First-principles data

Sc2ZrN (P63/mmc) | DFT (r2SCAN) | density 4.55 g/cm³ | cohesive energy 5.66 eV/atom | states at Fermi level 0.665 per eV per atom
cubic BeAl3 (Pm-3m, #221) | DFT (r2SCAN) | density 2.62 g/cm³ | energy above competing phases 158 meV/atom | cohesive energy 3.49 eV/atom | states at Fermi level 0.37 per eV per atom
tetragonal Mg2TiIr5B2 (P4/mbm, #127) | DFT (r2SCAN) | density 13.59 g/cm³ | energy above competing phases 2 meV/atom | cohesive energy 6.27 eV/atom | states at Fermi level 0.21 per eV per atom
rhombohedral Li4BaCd (R-3m, #166) | r²SCAN+rVV10 | density 2.72 g/cm³ | cohesive energy 1.75 eV/atom
orthorhombic LaCoC2 (Amm2, #38) | DFT (r2SCAN) | density 6.77 g/cm³ | energy above competing phases 21 meV/atom | cohesive energy 6.26 eV/atom | states at Fermi level 0.30 per eV per atom
BaAg2Se2 (I4/mmm) | r²SCAN+rVV10 | density 6.92 g/cm³ | energy above competing phases 9 meV/atom | cohesive energy 3.83 eV/atom
orthorhombic K2ZnSn (Cmcm, #63) | r²SCAN+rVV10 | density 3.15 g/cm³ | cohesive energy 1.99 eV/atom
trigonal Sm2ONCl (P3m1, #156) | DFT (r2SCAN) | density 6.41 g/cm³ | energy above competing phases 9 meV/atom
trigonal Cu2Zr2Te5 (P-3m1, #164) | DFT (r2SCAN) | density 6.13 g/cm³ | energy above competing phases 42 meV/atom | cohesive energy 4.11 eV/atom | states at Fermi level 0.21 per eV per atom
NaCd2AlO4 (I-42m) | DFT (r2SCAN) | density 5.00 g/cm³ | cohesive energy 4.24 eV/atom
hexagonal Tc3C (P6_3/mmc, #194) | DFT (r2SCAN) | density 10.42 g/cm³ | cohesive energy 6.40 eV/atom | states at Fermi level 0.742 per eV per atom
rhombohedral Sn2SeBr2 (R-3m, #166) | r²SCAN+rVV10 | density 5.11 g/cm³ | energy above competing phases 63 meV/atom | cohesive energy 3.15 eV/atom
orthorhombic CsTaMoO6 (Ima2, #46) | DFT (r2SCAN) | density 5.90 g/cm³ | energy above competing phases -32 meV/atom | cohesive energy 6.09 eV/atom
orthorhombic Pb2SnF6 (Aem2, #39) | DFT (r2SCAN) | density 7.00 g/cm³ | energy above competing phases 1 meV/atom | cohesive energy 4.09 eV/atom
triclinic iodine trichloride (P-1, #2) | r²SCAN+D4 | density 3.17 g/cm³ | energy above competing phases -76 meV/atom [experiment: density = 3117 kg/m³ (288 K)]
PbY2I2 (P-3m1) | r²SCAN+rVV10 | density 5.96 g/cm³ | energy above competing phases -28 meV/atom | cohesive energy 4.19 eV/atom